r2SCAN run on AgGaTeSe in No. 9, temperature: 300 finished: largest principal value of the r2SCAN BTE lattice thermal conductivity tensor at 300 K = 1.14 W m⁻¹ K⁻¹, κ_L (avg., isotopically pure, 300 K, r2SCAN-BTE) = 1.09 W m⁻¹ K⁻¹, four-phonon contribution to the total scattering rate of heat-carrying phonons at 300 K (BTE, r2SCAN) = 23.4 %, phonon mean free path at 50% cumulative lattice thermal conductivity at 300 K (BTE, r2SCAN) = 36.9 nm, aa component of the lattice thermal conductivity tensor at 300 K (BTE with r2SCAN force constants) = 1.13 W m⁻¹ K⁻¹, phonon thermal conductivity along b at 300 K from r²SCAN Boltzmann transport calculations = 1.03 W m⁻¹ K⁻¹
r2SCAN run on Sr3GeN3 in No. 148 finished: formation energy per atom = -0.80 eV atom⁻¹
r2SCAN+rVV10 run on AgCu2SbS4 in No. 82 finished: bulk modulus = 73 GPa
r2SCAN run on Mn5O8 in No. 12 finished: formation energy per atom = -2.08 eV atom⁻¹
r2SCAN0 run on calcite-type scandium borate finished: formation energy per atom = -3.36 eV atom⁻¹
r2SCAN run on Zn3Al2Te6 in No. 5, (2 0 -1) surface finished: IP = 5.35 eV
HSE06 run on ilmenite-type cadmium metagermanate finished: largest eigenvalue of the κ_l tensor at 300 K (HSE06 + BTE) = 9.06 W m⁻¹ K⁻¹
r2SCAN run on Sc3NbPd12 in No. 229, spin-orbit: if heavy finished: phonon-limited resistivity at 300 K along the most conductive direction (r2SCAN, with any spin-orbit correction) = 11.39 micro-ohm cm, resistivity along the most resistive direction divided by that along the least resistive (r²SCAN, any spin-orbit correction included) = 1.00, phonon-limited resistivity at 77 K from the Ziman formula (r2SCAN, including any spin-orbit correction) = 1.61 micro-ohm cm, phonon-limited TCR at 300 K = 0.367 % per K, electron transport relaxation time τ_tr at 300 K (Drude model, r2SCAN, incl. any SOC correction) = 47.2 fs, ħω_p (r2SCAN, incl. any SOC correction) = 3.02 eV
r2SCAN run on Sc3InN2 in No. 194 finished: λ × mean-squared phonon energy from r2SCAN (SOC correction included, if any) = 357 meV², r2SCAN logarithmically averaged phonon energy ħω_log, with the spin-orbit coupling correction if any = 24.0 meV
r2SCAN+rVV10 run on Zn2TeS in No. 122, (1 0 2) surface finished: IP = 5.77 eV
r2SCAN run on Sn2Te3 in Pnma, (103) surface finished: work function Φ = 5.00 eV
HSE06 run on AlTi2O5 in No. 12 (remark: the magnetic order is undecided) finished: largest atomic magnetic moment = 0.63 μB, magnetization = 0.00 T
r2SCAN+rVV10 run on In2Te5 in C2/m finished: magnetic moment = 0.00 Bohr magnetons per atom
r2SCAN+rVV10 run on ErNi2P2 in No. 139 finished: shear elastic modulus = 96 GPa, Young's modulus (Y) = 241 GPa
r2SCAN run on Sr2GeSe4 in No. 40, (1 1 0) surface finished: surface energy = 0.36 J/m²
r2SCAN run on CuPdS2 in No. 53 finished: phonon mean free path at 50% cumulative lattice thermal conductivity at 300 K (BTE, r2SCAN) = 72.5 nm, four-phonon contribution to the total scattering rate of heat-carrying phonons at 300 K (BTE, r2SCAN) = 10.9 %